First-principles data

Calculations on the V(P) (q = 0) defect (site 2 of 3) in Al₂In₆N₅P₃ (space group Cm, #8) (32-atom cell, chemical potentials of the pure elements) with r²SCAN yield an E_f of 1.4 eV.
Calculations on the Hf(Y) defect (site 3 of 3) in ScY₅N₆ (space group C2/m, #12) (1/15 substitution) with GGA-PBEsol (remark: doubtful) yield a substitutional energy of -1.1 eV.
With GGA-PBEsol, we obtain for the InCuAuTi(110) surface (space group F4̄3m, #216) (4.5 Å thick film) a DOS near E_F (about ±0.2 eV) of 0.909 states/eV per atom.
With GGA-PBEsol, we obtain for RuCo₅TiTa (space group Pmm2, #25) (remark: doubtful: the cell and its end members may not have kept one structure) an alloy formation enthalpy from the Pmm2 parent compounds TaTiCo₆ and TaTiRu₆ of 12.43 meV/atom.